Computed values

At the r2SCAN meta-GGA level, Ga2Cu2PtPdTi2 [P-4m2, #115] shows an absorption of a small sphere in water (400 to 700 nm) of 11 μm²/μm³ and an absorption of a small sphere in water (700 to 1350 nm) of 4.2 μm²/μm³. According to r2SCAN meta-GGA, Rh2B [Fdd2, #43] has a plasma frequency of 3.17 eV, a rms Fermi velocity of 2.30 ×10⁵ m/s, a resistivity times mean free path of 12.8 ×10⁻¹⁶ Ω m², a lowest plasma frequency of 2.85 eV, a highest plasma frequency of 3.40 eV and a resistivity times mean free path along best axis of 12.0 ×10⁻¹⁶ Ω m². At the r2SCAN meta-GGA level, Ca6As2PCl3 [C2/m, #12] shows a r2SCAN gap without the coupling of 1.67 eV. According to r2SCAN meta-GGA, Al2GaScS6 [C2/c, #15] has an energy of formation of -1.3 eV/atom. According to r2SCAN meta-GGA, Ir3ScBa4O12 [R-3m, #166] has a log moment slope with log volume of 1.32 and a hydrostatic bulk modulus of 127 GPa. According to r2SCAN meta-GGA, CdTl2CsF5 [Immm, #71] has a mean electron mass of 0.55 m_e. At the r2SCAN meta-GGA level, Hf2C [Fd-3m, #227] shows a states at the Fermi level per eV per atom of its element (Hf 5d) of 0.37 and a states at the Fermi level per eV per atom of its element (C 2p) of 0.11. According to r2SCAN+rVV10, SnMnCs2Te4 [Fddd, #70] has a net moment of 0.0 μB/atom. According to r2SCAN meta-GGA, InF3 [Im-3, #204] has an electrons per atom (filled shells, In 5s) of 0.4, a band centre from the valence band top (filled shells, In 5s) of -3.92 eV, an electrons per atom (filled shells, In 5p) of 0.5, a band centre from the valence band top (filled shells, In 5p) of -2.01 eV, an electrons per atom (filled shells, F 2p) of 5.6 and a band centre from the valence band top (filled shells, F 2p) of -0.96 eV. According to r2SCAN+rVV10 shifted to the HSE06 gap, Rb3Na3MgBr8 [R-3m] has an onset of direct absorption at 1 per μm of 5.29 eV, a computed onset above band gap of 0.03 eV, an onset of direct absorption at 10 per μm of 6.26 eV, a direct absorption at 589 nm of 0.00 per μm and an efficiency of an ideal solar cell 0.5 μm thick by direct absorption of 0.0 %. At the r2SCAN meta-GGA level, In2Sc13 [P-1, #2] shows a magnetisation of 0.14 T and a spin polarisation at Fermi level of -20 %. At the r2SCAN meta-GGA level, Ga3Zn4La2Ge [P-4m2, #115] shows an elastic constant (C11) of 126 GPa, an elastic constant (C12) of 42.4 GPa, an elastic constant (C13) of 62.7 GPa, an elastic constant (C33) of 123 GPa and an elastic constant (C66) of 48.6 GPa. According to r2SCAN meta-GGA, ThTc2Si2 [I4/mmm] has a quadrupole coupling size (Tc) of 28.7 MHz, a highest NQR line (Tc) of 4.79 MHz, a field gradient Vzz (Si) of 2.67 ×10²¹ V/m² and a field gradient's asymmetry (Si) of 0.00. At the r2SCAN meta-GGA level, TlCd3O4 [Pmn21] shows an interband ε2 (3 eV) of 3.4 and an interband ε2 (5 eV) of 2.5. At the r2SCAN shifted to the HSE06 gap level, Na3NbO4 [P2/c] shows a refractive index at 589 nm (along b) of 1.88, a refractive index at 589 nm (at 5° from a) of 1.89 and a refractive index at 589 nm (nearly perpendicular to the ab plane) of 1.93. According to r2SCAN meta-GGA, BaPd2Ga [P63/mmc] has a permittivity at 633 nm (ε1) of -3.5 and a permittivity at 633 nm (ε2) of 8.6. At the r2SCAN meta-GGA level, V2BiGdO8 [I-4m2, #119] shows an electron mass (in the ab plane) of 1.8 m_e and an electron mass (along c) of 1.3 m_e. According to r2SCAN meta-GGA, Dy2ZnS2O14Te2 [P-1, #2] has a shear modulus of 32.1 GPa, a Young's modulus of 80.0 GPa, a Poisson ratio of 0.25, a density of 5.45 g/cm³, a hydrostatic bulk modulus of 49.2 GPa and a universal anisotropy index of 1.2. At the r2SCAN+rVV10 level, C3H7NO2 [Pna2_1, #33] shows an energy of formation of -0.5 eV/atom. According to r2SCAN meta-GGA, BiSnTi4 [C2/m, #12] has a states at the Fermi level per eV per atom of its element (Ti 3d) of 0.83, a states at the Fermi level per eV per atom of its element (Sn 5s) of 0.008, a states at the Fermi level per eV per atom of its element (Sn 5p) of 0.13, a states at the Fermi level per eV per atom of its element (Bi 6s) of 0.008 and a states at the Fermi level per eV per atom of its element (Bi 6p) of 0.071. According to r2SCAN meta-GGA, GaIn2Au3 [Cmcm, #63] has an interband ε2 (3 eV) of 7.4 and an interband ε2 (5 eV) of 3.7. At the r2SCAN+rVV10 level, ScCeRbSe5 [Cmcm, #63] shows a hole mass (along c) of 0.57 m_e, a hole mass (along b) of 0.61 m_e and a hole mass (along a) of 2.3 m_e. At the HSE06 hybrid DFT level, NiCu2F8 [P2_1/c, #14] shows a computed least direct gap of 2.22 eV. At the r2SCAN meta-GGA level, HfCu2Zn5 [Immm] shows a volume of 14 Å³/atom.